Computed values

Pb₂Sn₂S₂TeSe in P4/mmm; LDA; mixing enthalpy with respect to P4/mmm PbSnSSe and P4/mmm PbSnSTe: 12.92 meV/atom